Simulation summary

1. AgMnO2 (space group C2/m, No. 12), (100)-plane biaxial strain: -2%: HSE06 (remark: not the ground state) magnetic moment per atom 1.00 μB per atom
2. Nb3Pd (space group Pm-3n, No. 223): mBEEF V/N 16.9 A^3/atom
3. Mg3GaN3 (space group P4/mmm, No. 123): HISS V/N 11.9 A^3/atom
4. HfPtS4 (space group P-3m1): HLE17 calculated band gap 0.96 eV
5. NaCaCdP (space group F-43m, No. 216): HSE06 heat of formation -0.38 eV/atom
6. AuCu3Hg4 (space group P4/mmm, No. 123): r2SCAN (remark: without LO-TO splitting) highest-frequency Γ mode without LO–TO splitting 142 cm-1
7. Zr2PtNiGe2 (space group R3m, No. 160): HSE06 frequency of the lowest Γ-point optical mode (negative values denote imaginary frequencies) 105.2 cm-1
8. CuAgMnSiTe4 (space group I-4), on the lattice of CuAgHgSiTe4: HISS calculated band gap 1.63 eV